Computed values

## PdGaGe in F4̄3m
r2SCAN results
ω_p: 7.46 eV
root-mean-square Fermi velocity: 11.2 ×10⁵ m/s
ρλ: 10.3 ×10⁻¹⁶ Ω m²

## MoMnAs₂ in Pmn2₁
r2SCAN results
DOS at the Fermi level: 0.25 per eV per atom

## Ti₂AsTe₆ in C2/m
r2SCAN+rVV10 results
Im ε_inter at ħω = 3 eV: 16
Im ε_inter at ħω = 5 eV: 5.0

## HoNiC₂ in Amm2
r2SCAN results
avg. Bader charge (Ho): 1.80 e
avg. Bader charge (Ni): 0.11 e
avg. Bader charge (C): -0.96 e

## Ca₂Co₂CP₂ in C2/m
r2SCAN results
avg. Bader charge (Ca): 1.41 e
avg. Bader charge (Co): 0.18 e
avg. Bader charge (C): -1.12 e
avg. Bader charge (P): -1.03 e

## Tl₂BaThBr₈ in Pmmm
r2SCAN+rVV10 results
6s-projected electron count per Tl site in the occupied bands: 2.0
DOS-weighted average of E − E_VBM over occupied Tl 6s states: -3.34 eV
6p-projected electron count per Tl site in the occupied bands: 0.8
5p-projected electron count per Ba site in the occupied bands: 6.0
DOS-weighted average of E − E_VBM over occupied Ba 5p states: -11.77 eV
6d-projected electron count per Th site in the occupied bands: 2.0

## SbAtBr2 in C2/m
r2SCAN+rVV10 results
conduction-band effective mass: 0.51 m_0

## LaZrCu2 in P4/mmm
r2SCAN results
smallest copper–copper separation d_min: 2.76 Å
d_NN(Zr–Cu): 2.76 Å
d_NN(La–Cu): 3.24 Å

## Mg₅Cu₄ in C2/m
r2SCAN results
avg. Bader charge (Mg): 1.49 e
avg. Bader charge (Cu): -1.86 e

## Ti2Fe2Rh2InAl in P-4m2
r2SCAN results
shear elastic modulus: 70.6 GPa
Young's modulus of elasticity: 185 GPa
Poisson ratio: 0.31
density: 7.97 g/cm³
bulk modulus (K): 159 GPa
universal anisotropic index: 0.84

## Rb₂LiTiF₆ in Immm
HSE06 results
largest absolute integrated magnetization in any Ti atomic sphere: 0.72 μ_B

## CeCoSi₂ in Cmcm
r2SCAN results
3p-projected electron count per Si site in the occupied bands: 2.7
E_F-referenced center of mass of the occupied Si 3p partial DOS: -3.23 eV

## KCuHgS₂ in P2/c
r2SCAN+rVV10 results
ΔE(VB1–VB2): 0.37 eV

## Ti2I3Cl in Pmn21
r2SCAN+U+rVV10 results
3d-projected electron count per Ti site in the occupied bands: 2.7
DOS-weighted average of E − E_VBM over occupied Ti 3d states: -1.09 eV
5p-projected electron count per I site in the occupied bands: 5.4
DOS-weighted average of E − E_VBM over occupied I 5p states: -2.95 eV
3p-projected electron count per Cl site in the occupied bands: 5.5
DOS-weighted average of E − E_VBM over occupied Cl 3p states: -4.53 eV

## BaCuAgSn₂ in I4̄m2
r2SCAN results
avg. Bader charge (Ba): 1.27 e
avg. Bader charge (Cu): -0.23 e
avg. Bader charge (Ag): -0.44 e
avg. Bader charge (Sn): -0.30 e

## HfCo₅Al₄ in P4/mmm
r2SCAN results
DOS at the Fermi level: 0.26 per eV per atom